crystal & space group & functional & magnetic moment per atom [Bohr magnetons per atom] \\
\hline
FO$_{2}$Os & C222$_{1}$ & r²SCAN & 0.00 \\